Calculated properties

Within r²SCAN+U+rVV10, F11OV3 (P1) is found to have an average Bader volume of V of 6.6 Å³, an average Bader volume of O of 14.1 Å³ and an average Bader volume of F of 13.6 Å³.